{"compound": "hexagonal La2O3", "space_group": "P-3m1, no. 164", "system": "lanthanum-site antimony, spin magnetic moments of 0 and 1 μB in charge states 0 and -1, respectively", "method": "r2SCAN", "remark": "one charge is never the lowest (negative U); the host also self-traps holes; from an extrapolated curve; such barriers missed their lab check, and real ones can be far lower", "Marcus barrier for hole capture in charge state -1 [eV]": 0.67}
{"compound": "4H-SiC", "system": "defect pair of carbon-site boron and interstitial hydrogen, at the k site of C, total magnetic moment 1 μ_B for q = -1 and 0 μ_B for q = -2", "method": "HISS", "remark": "one charge is never the lowest (negative U); the pair isn't bound at some charges; other motions may carry the capture; the carrier moves to other atoms on the way, and a lower barrier may exist; one vibration describes it poorly; from an extrapolated curve; such barriers missed their lab check, and real ones can be far lower", "Marcus barrier for hole capture in charge state -2 [eV]": 0.18}
{"compound": "monoclinic HfO2", "system": "defect pair of hafnium-site calcium and an oxygen vacancy, O site with Hf coordination number 3 and average bond distance 2.08 Å, supercell moment 0 μB for charge +2, 1 μB for charge +1, metastable atomic arrangement for charge +1", "method": "DD-r2SCAN", "remark": "one charge is never the lowest (negative U); such barriers missed their lab check, and real ones can be far lower", "Marcus electron-capture barrier, q = +2 [eV]": 0.24}
{"compound": "bixbyite Y2O3", "system": "yttrium-site zirconium, Y site with O coordination number 6 and average bond distance 2.28 Å, supercell moment 1 μB for charge 0, 0 μB for charge -1, metastable atomic arrangement for charge -1", "method": "r2SCAN", "remark": "from an extrapolated curve; such barriers missed their lab check, and real ones can be far lower", "Marcus electron-capture barrier, q = 0 [eV]": 0.21}
{"compound": "monoclinic ZrO2", "system": "zirconium-site zinc, spin magnetic moments of 1 and 0 μB in charge states -1 and -2, respectively", "method": "r2SCAN", "remark": "one charge is never the lowest (negative U); from an extrapolated curve; such barriers missed their lab check, and real ones can be far lower", "Marcus electron-capture barrier, q = -1 [eV]": 2.26}
{"compound": "beta-Ga2O3", "space_group": "C2/m, no. 12", "system": "gallium-site gold, on Ga bonded to 6 O at 2.00 Å on average, magnetization 1 μB per cell at charge +1 and 0 μB per cell at charge 0", "method": "HSE06", "remark": "the host also self-traps holes; such barriers missed their lab check, and real ones can be far lower", "Marcus barrier for hole capture in charge state 0 [eV]": 0.15}
{"compound": "α-quartz SiO2", "space_group": "P3221", "system": "C on Si's site next to interstitial F, net spin 0 μB at charge +1 and 1 μB at charge 0", "method": "HSE06", "remark": "the same atoms are lower as another defect; a lower electronic state was found; it has rearranged away from the named sites; such barriers missed their lab check, and real ones can be far lower", "Marcus electron-capture barrier, q = +1 [eV]": 0.01, "Marcus barrier for hole capture in charge state 0 [eV]": 0.08}
{"compound": "theta-Al2O3", "system": "oxygen-site nitrogen, O site with Al coordination number 3 and average bond distance 1.83 Å, supercell moment 1 μB for charge +2, 0 μB for charge +1, metastable atomic arrangement for charge +1", "method": "r2SCAN", "remark": "from an extrapolated curve; such barriers missed their lab check, and real ones can be far lower", "Marcus electron-capture barrier, q = +2 [eV]": 1.20, "classical hole capture barrier at charge +1 from the configuration coordinate diagram [eV]": 0.18, "Marcus barrier for hole capture in charge state +1 [eV]": 0.16}
{"compound": "bixbyite In2O3", "space_group": "Ia-3, no. 206", "system": "defect pair of interstitial hydrogen and an oxygen self-interstitial, net spin moment: 1 μB for charge +2, 0 μB for charge +1, metastable defect configuration for charge +2", "method": "HSE06", "remark": "the pair isn't bound at some charges; from an extrapolated curve; such barriers missed their lab check, and real ones can be far lower", "Marcus electron-capture barrier, q = +2 [eV]": 0.15}